## TiSiO4 [Cmmm]
DFT (PBE) results
E_form: -2.76 eV atom⁻¹